Calculated properties

Task: estimate the r2SCAN result for Ag2CdSiS4 [Pmn21, No. 31].
Answer: electrons per atom (filled shells, Ag 4d) 9.9, band centre from the valence band top (filled shells, Ag 4d) -3.07 eV, electrons per atom (filled shells, Cd 4d) 10, band centre from the valence band top (filled shells, Cd 4d) -8.48 eV, electrons per atom (filled shells, Si 3p) 2.2 and electrons per atom (filled shells, S 3p) 4.9